Calculated properties

Calculations on polar orthorhombic (Pca21) Hf$_{0.5}$Zr$_{0.5}$O$_{2}$ with Er on 12.5% of the cation sites and compensating vacancies on 3.12% of the O sites (stress-free, one quasi-random Hf14Zr14Er4O62 cell) with r²SCAN (remark: not checked against measurements) yield a mean optical permittivity of 4.72.
Calculations on a single layer of In$_{2}$S$_{3}$ adopting an α-In$_{2}$Se$_{3}$-type lattice (at -1% biaxial strain, uniform polarization reversal at fixed lattice, starting with the fourfold metal below and sixfold above, s is the path length over all atoms) with r²SCAN+rVV10 (remark: not checked against measurements) yield an energy relative to the start at s = 2.94 Å of -54.6 meV per 5-atom cell, an energy relative to the start at s = 3.35 Å of -53.2 meV per 5-atom cell, an energy relative to the start at s = 3.76 Å of -24.0 meV per 5-atom cell, an energy relative to the start at s = 4.29 Å of 12.4 meV per 5-atom cell, an energy relative to the start at s = 4.71 Å of 17.2 meV per 5-atom cell and an energy relative to the start at s = 5.22 Å of 5.8 meV per 5-atom cell.
Calculations on the reaction O-[C2H6ClSi]* + HfCl4 → O-HfCl3* + [C2H6ClSi]Cl at a full inhibitor layer of dichlorodimethylsilane (bound by SiMe2Cl2 + H* → SiC2H6Cl* + HCl; 2.8 per nm²) on amorphous SiO$_{2}$ with 4.1×10¹⁴ OH/cm² (1.45 nm² cell) with r²SCAN+rVV10 (remark: not checked against measurements; one patch of a glass that a learned potential made; the slab has a lower form) yield a transition-state energy (relative to the separated reactants) of 1.44 eV, an activation barrier (from the adsorbed state) of 1.92 eV, a reaction energy (from the separated reactants to the adsorbed products) of 0.12 eV and a reaction energy (from the separated reactants to the separated products) of 0.43 eV.
With r²SCAN+rVV10, we obtain for Sc/Nb co-doped tetragonal ZrO$_{2}$ (P42/nmc) with 6.25% Sc and 6.25% Nb on the cation sites (stress-free, one quasi-random Zr28Sc2Nb2O64 cell) (remark: not checked against measurements) a Hill bulk modulus of 189 GPa and a Hill shear modulus of 66 GPa.
With GGA-PBEsol, we obtain for the gallium arsenide GaAs [F$\bar{4}$3m, no. 216] (under a constant hydrostatic tension of 2 GPa, in tension along [100], other stresses relaxed, stress and strain counted from the hydrostatic state) a true tensile stress (at 1% tensile strain) of 0.78 GPa, a true tensile stress (at 2.5% tensile strain) of 1.96 GPa, a true tensile stress (at 5% tensile strain) of 3.99 GPa, a true tensile stress (at 7.5% tensile strain) of 6.04 GPa, a true tensile stress (at 10% tensile strain) of 8.04 GPa and a true tensile stress (at 12.5% tensile strain) of 9.92 GPa.
With r²SCAN+rVV10, we obtain for α-PbO2-type TiO2 with 4 Al for Ti and 2 O vacancies in 16 formula units (lowest arrangement found, stress-free) (remark: this method missed its lab check; these methods wrongly put other TiO2 phases below rutile; the α-PbO2-type cell's phonons weren't tested) an energy relative to the rutile phase of 33.7 meV per formula unit.
With ωB97M-V/SMD//B3LYP-D4 with 12 explicit outer waters plus a DLPNO-CCSD(T) correction found without them, we obtain for the reaction [Zn(H$_{2}$O)$_{6}$]²⁺ + CHO$_{2}$⁻ ⇌ [Zn(CHO$_{2}$)(H$_{2}$O)$_{5}$]⁺ + H$_{2}$O in aqueous solution (ligand, in any protonation state: formate) (remark: the same calculation in ωB97M-V/SMD missed its lab check; the method's mean absolute error on like measurements is 2.3 log units) a log10 of the binding constant at 25 °C of 3.4.
Calculations on the ligand transfer F* + AlCl(CH3)2 → Cl* + AlF(CH3)2, which hands Cl to a top Hf atom (originally bonded to 5 F and 3 O; already with 1 Cl in place of as many F) on fluorinated monoclinic HfO2(-111), with 18.3 F per nm² (1.31 nm² cell) with ωB97M-V//r²SCAN+rVV10 (remark: r2SCAN+rVV10 missed its lab check on barriers; a lower path may exist; the ligand ends on another atom; the starting surface has a lower form; the surface is metastable, as it has a lower form) yield an overall barrier (largest rise from any state to a later one, desorption included) of 1.57 eV.
Calculations on an O atom (bonded to 1 In and 2 Ga; 2.99 Å from the defect) at an O vacancy holding one H (charge -1; as H on metal; the missing O was bonded to 1 In, 1 Ga and 1 Zn; nearest metals In at 2.0 Å, Zn at 2.0 Å, Ga at 2.0 Å, Ga at 3.0 Å and Zn at 3.7 Å) in low-density a-InGaZnO$_{4}$ model with ρ = 4.75 g·cm⁻³ with r²SCAN (remark: not checked against measurements; a learned potential made the glass; it may ionize in a larger cell; metals trap two of the electrons, and in HSE06 such forms are almost never as stable as charge +1; without the cell's charged background, about 0.2 eV higher per unit of positive charge; with the core hole its sign may differ) yield an initial-state O 1s binding-energy shift (relative to its element's mean in the defect-free film) of 0.03 eV and an initial-state O 1s binding-energy shift (relative to the same atom without the defect) of -0.07 eV.
With B2GP-PLYP-D3(BJ)//ωB97X-D3(BJ), we obtain for the gas-phase dissociative ionization e⁻ + MoMeF4 → MoF4⁺ + CH3 + 2 e⁻ (remark: not checked against measurements) a thermochemical threshold energy at 0 K of 11.31 eV.
With PBEsol on r²SCAN geometries, we obtain for Ir on Pd's site in amorphous Pd78Cu6Si16 (mean over sites) (remark: the same calculation in r2SCAN missed its lab check; a learned potential made the glass; sites were chosen for an easy hop of the host's atom) an activation energy of the vacancy hop relative to Pd's own (barrier difference less binding) of 0.20 eV.
With LAK on r²SCAN geometries, we obtain for an O atom (of a hydroxyl; neighbours Zn at 2.06 Å (which has 5 O), Zn at 2.12 Å (5 O), In at 2.20 Å (5 O); H at 0.995 Å; 1.0 Å from the defect) at interstitial H (charge -1; as a hydroxyl; nearest metals In at 2.5 Å, In at 2.6 Å, Zn at 2.6 Å, Zn at 2.8 Å and In at 2.9 Å) in amorphous 1:1:2 indium-gallium-zinc oxide (remark: such values missed their lab check; a learned potential made the glass; metals trap two of the electrons, and in HSE06 such forms are almost never as stable as charge +1) a quadrupole coupling C_Q of ¹⁷O of -4.78 MHz and a field-gradient asymmetry η of 0.64.
With HSE, we obtain for Mo on S's site in free-standing monolayer MoS2 (2H) under 2% biaxial compression a most stable charge with Fermi level in mid gap of 0.00 e, a highest stable charge of 1 e and a lowest stable charge of -1 e.
Calculations on the aqueous Si-Si cleavage reaction between HF and the SiH$_{2}$(OH)-SiH$_{3}$ cluster model of silicon (3 further explicit waters, etchant at 1 mol/L, associative path) with PBE0-D3(BJ)/SMD//B3LYP-D4 (remark: this method missed its lab check) yield a Gibbs energy of the reactant complex relative to the separated reactants (25 °C) of 15.6 kJ/mol, a Gibbs energy of the first intermediate relative to the separated reactants (adduct, 25 °C) of 56.4 kJ/mol, a Gibbs energy of the second transition state relative to the separated reactants (Si-Si breaks, 25 °C) of 83.7 kJ/mol, a Gibbs energy of the second intermediate relative to the separated reactants (with the bond broken and a new group on the center, 25 °C) of 72.2 kJ/mol and a Gibbs energy of the product complex relative to the separated reactants (25 °C) of -84.1 kJ/mol.
With r²SCAN+rVV10, we obtain for MeSH adsorbed on bare W(110) (coverage 0.88 per nm², intact) (remark: at best metastable, as a reacted form is lower in r2SCAN+rVV10) a net Bader charge on the adsorbate of -0.20 e and a work function change on adsorption of -0.92 eV.
With LDA on rescaled PBEsol geometries, we obtain for the crystal surface cut parallel to the (5 $\bar{1}$ 1) plane of Ni-Al compound NiAl [Pm$\bar{3}$m, no. 221] (unreconstructed, vicinal to Al-ended (100), third lowest-energy edge termination in PBEsol at midway chemical potentials, whose least coordinated atom is Al with 4 neighbours, with 1 more Al atom per period than the crystal and its terraces would have) (remark: not checked against measurements) a surface energy (chemical potentials midway between the pure elements' limits) of 2.64 J/m².
Calculations on a vacancy of Ga in wurtzite GaN [P63mc] (net spin 1 μB at charge -2 and 0 μB at charge -3) with HISS (remark: such values missed their lab check) yield a relaxation energy (charge -2, from the geometry of charge -3) of 0.70 eV, a Huang Rhys factor (charge -2, from the geometry of charge -3) of 16, an effective phonon energy (charge -2, along the -2/-3 configuration coordinate) of 40 meV, a relaxation energy (charge -3, from the geometry of charge -2) of 0.74 eV, a Huang Rhys factor (charge -3, from the geometry of charge -2) of 15 and an effective phonon energy (charge -3, along the -2/-3 configuration coordinate) of 43 meV.
With r²SCAN-D4//ωB97X-D3(BJ), we obtain for the homogeneous gas-phase silylation step HfI$_{4}$ + SiH$_{4}$ → Hf(SiH$_{3}$)I$_{3}$ + HI (remark: not checked against measurements) a reaction enthalpy at 298 K of 188.3 kJ/mol.
Calculations on Ge-H bond breaking on germanium with H2O as the attacking species (GeH(GeH$_{3}$)F-H cluster, aq.) (3 further explicit waters, in pure water, associative path) with PBE0-D3(BJ)/SMD//B3LYP-D4 (remark: this method missed its lab check; the change with temperature is unreliable; ωB97M-V's barriers for Ge and SiGe are far above those from measured etch rates) yield a log10 of the Eyring rate per bond in s⁻¹ (80 °C, in pure water) of -7.5 and a log10 of the Eyring rate per bond in s⁻¹ (160 °C, in pure water) of -5.3.
With RPBE//rev-vdW-DF2, we obtain for NH$_{2}$NH adsorbed on the Mo(110) surface precovered with 6.2 × 10^14 O atoms/cm² (1.12 nm² cell) (remark: the same calculation in rev-vdW-DF2 missed its lab check on clean surfaces) a formation energy (against NH3(g) and H2(g)) of 0.57 eV and a change in adsorption energy from the clean surface (positive if weaker) of 0.02 eV.
Calculations on the Ti_Al–S_Al pair (with S off-center) in Al [Fm$\bar{3}$m, no. 225] (108-site supercell) with PBEsol on rescaled r²SCAN geometries (remark: the same calculation in r2SCAN missed its lab check on indium's pairs in Cu and Ag; takes r2SCAN's k-mesh correction, which is too large for this functional; may include binding to the vacancy beside S; the interaction reaches far, so further shells and periodic images may matter) yield a binding energy (of the most stable configuration found, positive if they attract) of 0.226 eV.
Calculations on (La,Si):ZrO$_{2}$, tetragonal P42/nmc, 12.5% La plus 6.25% Si cation-site substitution with compensating vacancies on 3.12% of O sites (stress-free, one quasi-random Zr26La4Si2O62 cell) with r²SCAN+rVV10 (remark: the tetragonal cell is distorted, and is tetragonal only on average) yield a mean Bader charge of La of 2.15 e, a mean Bader charge of Zr of 2.69 e, a mean Bader charge of Si of 3.31 e and a mean Bader charge of O of -1.37 e.
Calculations on the gas-phase dissociation GeCl3(OtBu)⁻ → GeCl2(OtBu)⁻ + Cl with ωB97M-V//ωB97X-D3(BJ) (remark: not checked against measurements) yield a dissociation energy at 0 K of 1.96 eV.
Calculations on the gas-phase reaction InH2(NEtMe) → InH3 + MeN=CHMe with CCSD(T)//PBE0-D3(BJ) (remark: not checked against measurements) yield a reaction enthalpy at 298 K of 96.3 kJ/mol.
With GGA-PBEsol, we obtain for Ba-substituted perovskite SrTiO$_{3}$ (1 Ba on Sr sites per 8 formula units) (stress-free, space group R3, pseudocubic axes a ≤ b ≤ c) (remark: not checked against measurements; functionals disagree on how polar it is; its symmetry isn't settled; omits the quantum motion that keeps real SrTiO3 non-polar; includes local shifts around the defects) a mean polar displacement of Ti along a of 0.057 Å, a mean polar displacement of Ti along b of 0.057 Å and a mean polar displacement of Ti along c of 0.057 Å.
With scalar-relativistic r²SCAN, we obtain for an isolated system of one neutral lithium atom and one neutral antimony atom (lowest electronic state found, the interaction energy over the bare nuclei's repulsion) (remark: not checked against measurements) a screening function (1.4 Å apart) of 0.00524, a screening function (1.5 Å apart) of 0.00408, a screening function (1.6 Å apart) of 0.00288, a screening function (1.8 Å apart) of 0.00110, a screening function (2 Å apart) of -0.000125 and a screening function (2.2 Å apart) of -0.00108.
With rev-vdW-DF2//r²SCAN+rVV10, we obtain for the reaction HfCl4 → HfCl3* + Cl* at a full inhibitor layer of ethanol (bound by EtOH → C2H5O* + ½ H2; 4.2 per nm²), less one molecule per cell, on bare platinum(111) (1.67 nm² cell) (remark: not checked against measurements; a lower path may exist; from a constrained structure, not a true saddle; the inhibitors move aside, over an unknown barrier) a transition-state energy (relative to the separated reactants) of -0.72 eV, an activation barrier (from the adsorbed state) of 0.72 eV and a shift of the transition-state energy by the inhibitor (inhibited less uninhibited surface, each at its best site) of 0.49 eV.
Calculations on pseudomorphic Re on Nb(110) (3 monolayers) with r²SCAN+rVV10 yield a work function of 4.74 eV, a shortest distance from the first layer to substrate Nb of 2.72 Å, a Bader charge per atom of the first layer of -0.45 e, a magnitude of the top layer's Hirshfeld spin moment per atom of 0.00 μB and a top layer's d-band centre relative to the Fermi level of -0.67 eV.
Calculations on gaseous Ga2(tBu)4(CH5N2)2 (CH5N2 has SMILES CN[NH-]) (from the crystal with space group P21/c, 4 formula units per primitive cell) with rev-vdW-DF2 yield a dipole moment of 0.00 D, a mean Ga-C bond length of 2.035 Å and a mean Ga-N bond length of 2.064 Å.
Calculations on gallium incorporated on the zinc sublattice in sphalerite ZnSe (with the pure elements as reservoirs) with r²SCAN with HSE06 band edges (remark: not checked against measurements) yield a formation energy with Fermi level in mid gap of 0.38 eV and a most stable charge with Fermi level in mid gap of 1 e.
Calculations on Cl migration by the interstitial mechanism in CuAl2 [I4/mcm] (at the highest saddle for diffusion along [001], Cl next to 2 Al, host Al displaced off the lattice sites) with r²SCAN yield a Bader charge of Cl of -1.16 e and a Bader volume of Cl of 19.2 Å³.
With r²SCAN, we obtain for O-deficient t-ZrO$_{2}$ (P42/nmc) with 3.12% of O sites vacant and uncompensated (clamped to the polar phase's (111) plane at 0% biaxial strain, in its own lowest orientation, Zr32O62 cell) (remark: the same calculation in r2SCAN+rVV10 missed its lab check) a mean static permittivity (at fixed strain) of 54.1, a static permittivity normal to the film (at fixed strain, with its fourfold axis at about 55° to the film's normal) of 57.3, a lowest principal static permittivity (at fixed strain) of 18.4, a middle principal static permittivity (at fixed strain) of 66.1 and a highest principal static permittivity (at fixed strain) of 77.8.